[HSE06] CuGaSTe (I2_12_12_1, #24), in the CuAlSTe lattice: theoretical lowest direct band-gap energy E_dir = 1.374 eV